First-principles data

adsorbate-free InP(001) in the 2×4 mixed-dimer structure, reaction Sb(CH3)3(g) → Sb(CH3)2* + CH3* (dissociative adsorption; Sb(CH3)2 goes to the In atom and CH3 to the P atom) at the two atoms of one dimer (bare In and bare P), 2.77 nm² cell; r²SCAN+rVV10; ΔZPE‡ (transition state minus adsorbed state): -0.06 eV; zero-point correction to ETS, with the separated reactants as the zero of energy: -0.02 eV; zero-point vibrational contribution to ΔE_ads in the pre-reaction state: 0.04 eV; ZPE(product) − ZPE(separated reactants): 0.05 eV
Si(100)-(2×1):NH2,H (1 NH2 + 1 H per dimer, all NH2 on one side of the row), reaction N-H* + Zr(NMe2)4 → N-Zr(NMe2)3* + HNMe2 (first ligand exchange), 1.18 nm² cell; r²SCAN+rVV10; zero-point correction to the barrier height measured from the adsorbed reactants: -0.07 eV; ΔZPE‡ relative to the separated reactants: -0.09 eV; ΔZPE_ads (pre-reaction state): -0.01 eV; ZPE correction to the reaction energy from separated reactants to separated products: 0.00 eV
clean Ge(001)-2×1, strained by −3.0% in its plane, reaction BH3(g) → BH2* + H* (dissociative adsorption) at the two atoms of one dimer (bare Ge and bare Ge), 2.41 nm² cell; r²SCAN+rVV10; ΔZPE‡ (transition state minus adsorbed state): -0.05 eV; zero-point correction to ETS, with the separated reactants as the zero of energy: 0.04 eV; zero-point vibrational contribution to ΔE_ads in the pre-reaction state: 0.09 eV
hydroxylated monoclinic-phase HfO2 (-111), OH site density 2.3 per nm² terminal plus 2.3 per nm² bridging, reaction Mo(CO)6 → Mo(CO)5* + CO (neutral ligand's displacement), 1.31 nm² cell; r²SCAN+rVV10 (remark: a more strongly bound state lies off this path); ΔZPE‡ (transition state minus adsorbed state): -0.04 eV; zero-point vibrational contribution to ΔE_ads in the pre-reaction state: 0.03 eV
H-covered 4H-SiC(000-1) with bilayer steps, reaction H* + H* → H2(g) (recombinative desorption) at two neighbouring atoms of a step's edge (Si-H and Si-H), 2.62 nm² cell; r²SCAN+rVV10; change in activation barrier due to zero-point energy: -0.14 eV
clean rhodium (111) surface, reaction OH* → O* + H* (ligand's decomposition on a metal; following H2O → OH* + H), 0.99 nm² cell; r²SCAN+rVV10 (remark: r2SCAN+rVV10's magnetism here may be an artefact); change in activation barrier due to zero-point energy: -0.20 eV; ZPE(final state) − ZPE(initial state): -0.11 eV
otherwise H-terminated GaN(0001) with one Al atom substituted at the nearest equivalent top-layer site not bonded to the reaction site, reaction CH3* + H* → CH4(g) (recombinative desorption) at two neighbouring top atoms (Ga-CH3 and Ga-H), H on three top atoms in four, 1.05 nm² cell; r²SCAN+rVV10; change in activation barrier due to zero-point energy: -0.08 eV; ZPE correction to the reaction energy, with separated products as the final state: 0.01 eV
clean Ge(001)-(2×1), reaction Si2H6(g) → Si2H5* + H* (dissociative adsorption; Si2H5 goes to the Ge atom and H to the Si atom) at the two atoms of one dimer (bare Ge and bare Si), 2.56 nm² cell; r²SCAN+rVV10; ΔZPE‡ (transition state minus adsorbed state): -0.02 eV; zero-point correction to ETS, with the separated reactants as the zero of energy: 0.00 eV; zero-point vibrational contribution to ΔE_ads in the pre-reaction state: 0.02 eV; ZPE(product) − ZPE(separated reactants): 0.04 eV
α-cristobalite SiO2(101) with 4.9 single silanols per nm², reaction O-InMe2* + H → O-InMe(CH2)* + H2 (hydrogen abstraction by a radical; following O-H* + InMe3 → O-InMe2* + CH4; the grafted In is bonded to one O and one OH of the surface), 1.63 nm² cell; r²SCAN+rVV10; zero-point correction to the barrier height measured from the adsorbed reactants: -0.07 eV; ΔZPE‡ relative to the separated reactants: -0.07 eV; ZPE correction to the reaction energy from separated reactants to separated products: -0.10 eV
otherwise clean Si(001)-2×1 with one As atom substituted at the nearest equivalent top-layer site that is not bonded to the site, reaction H* + H* → H2(g) (recombinative desorption) at neighbouring atoms of two dimers in one row (Si-H and Si-H), 2.36 nm² cell; r²SCAN+rVV10 (remark: a bare dimer is flat rather than buckled in some state); change in activation barrier due to zero-point energy: -0.10 eV; ZPE correction to the reaction energy, with separated products as the final state: -0.16 eV
amorphous Si2N2O surface with 1.7 NH2/nm², 3.4 OH/nm² and 3.4 NH/nm², etch step (*NH)2(*O)SiF + H2O(g) → (*NH)(*O)SiF(OH) + *NH2 (H2O breaking the Si-N back bond), at the Si that starts bonded to F at 1.59, O at 1.64, N at 1.69 and N at 1.71 Å, whose 1.71 Å bond breaks, 1.18 nm² cell; r²SCAN+rVV10 (remark: one patch of a glass that a learned potential made; one site of one small amorphous model; the surface is metastable, as it has a lower form); ΔZPE‡ (relative to the adsorbed state): -0.09 eV; ZPE correction to ETS (referenced to the separated reactants): 0.02 eV; vibrational zero-point correction to ΔE_ads of the unreacted molecule: 0.12 eV
amorphous Si3N4 with 4.3 NH2 and 4.3 NH per nm², etch step (*N)2(*NH)SiF + H2O(g) → (*N)(*NH)SiF(OH) + *NH (H2O breaking the Si-N back bond (to *N)), at the Si that starts bonded to F at 1.61, N at 1.70, N at 1.78 and N at 1.82 Å, whose 1.82 Å bond breaks, 1.16 nm² cell; r²SCAN+rVV10 (remark: one patch of a glass that a learned potential made; one site of one small amorphous model; the surface is metastable, as it has a lower form); ΔZPE‡ (relative to the adsorbed state): 0.03 eV; ZPE correction to ETS (referenced to the separated reactants): 0.12 eV; vibrational zero-point correction to ΔE_ads of the unreacted molecule: 0.08 eV
unpassivated clean InN(10-10) surface, reaction Mg(C5H5)2(g) → MgC5H5* + C5H5* (dissociative adsorption; MgC5H5 goes to the N atom and C5H5 to the In atom) at two bonded surface atoms (bare In and bare N), 1.61 nm² cell; r²SCAN+rVV10 (remark: the saddle covers only a later part of the step; the saddle may be that of another motion); zero-point correction to the activation barrier (from an intermediate): -0.02 eV; zero-point correction to ETS, with the separated reactants as the zero of energy: -0.03 eV
OH-covered a-InGaZnO4 with 6.9 OH nm⁻², reaction O-H* + O-Zr(NMe2)3* → (O)2Zr(NMe2)2* + HNMe2 (later ligand exchange; following O-H* + Zr(NMe2)4 → O-Zr(NMe2)3* + HNMe2; the grafted Zr is bonded to one O and one OH of the surface), 1.16 nm² cell; r²SCAN+rVV10 (remark: one patch of a glass that a learned potential made; the saddle may be that of another motion); zero-point correction to the activation barrier (from an intermediate): 0.01 eV
fluorine-passivated β-Ga2O3(010) with 11.6 fluorine atoms per nm², ligand transfer F* + Hhfac → hfac* + HF, which hands hfac to a top Ga atom (originally bonded to 3 F and 2 O), 1.37 nm² cell; r²SCAN+rVV10 (remark: the surface is metastable, as it has a lower form); zero-point energy correction to the activation barrier, relative to the adsorbed state: -0.08 eV; ZPE(TS) − ZPE(separated reactants): -0.06 eV; change in zero-point energy on adsorption, before reaction: 0.02 eV; ZPE correction to the reaction energy (separated reactants → separated products): -0.10 eV
H-covered diamond(001)-2×1, reaction H(g) + H* → H2(g) (abstraction by a radical) at a surface C atom, 1.01 nm² cell; r²SCAN+rVV10; ΔZPE‡ (transition state minus adsorbed state): -0.06 eV; zero-point correction to ETS, with the separated reactants as the zero of energy: -0.05 eV; zero-point vibrational contribution to ΔE_ads in the pre-reaction state: 0.01 eV; ZPE correction to the reaction energy, separated reactants → separated products: -0.07 eV